First-principles data

[PBEsol on HSE06 geometries] 4H-silicon carbide, Os-on-Si substitution, 4H polytype, charge +2, spin 1, on the quasi-cubic site of Si, about C3v symmetry, nucleus: Si with 4 C at 1.87 to 1.94 Å, 3.16 Å from the atom with the most spin, mean of 9 alike: site spin magnetisation (Voronoi-cell integration) = 0.027 electrons
[r²SCAN on HSE06 geometries] monoclinic HfO2 [P21/c], interstitial Ag, charge 0, spin 1/2, about C1 symmetry, nucleus: O with 3 Hf at 2.15 to 2.16 Å and 1 Ag at 2.18 Å, 2.18 Å from the atom with the most spin (remark: this charge is never the stable one): site spin magnetisation (Voronoi-cell integration) = 0.081 electrons